r2SCAN run on an O vacancy holding one H in amorphous InGaZnO4 (cooled at 270 K/ps), charge +1, with H bonded to Ga at 1.57 Å, and 2.73 Å from the nearest O (remark: a learned potential made the glass; this method's wavenumbers just missed their lab check) finished: highest harmonic vibrational frequency of H = 1854 cm⁻¹, net charge on H by Bader partitioning = -0.42 e
r2SCAN run on V_O+H complex in a-InGaO with In:Ga = 2:1, defect charge +1, H bridging two In at 1.82 and 2.22 Å, H to nearest O 2.64 Å (remark: a learned potential made the glass; this method's wavenumbers just missed their lab check) finished: highest harmonic vibrational frequency of H = 1439 cm⁻¹, net charge on H by Bader partitioning = -0.45 e
r2SCAN run on an O vacancy holding one H in amorphous Ga-Zn oxide (Ga:Zn = 1:2), charge +1, with H bonded to Zn at 1.66 Å, Zn at 1.78 Å, and 2.53 Å from the nearest O (remark: a learned potential made the glass; this method's wavenumbers just missed their lab check) finished: highest harmonic vibrational frequency of H = 1453 cm⁻¹, net charge on H by Bader partitioning = -0.45 e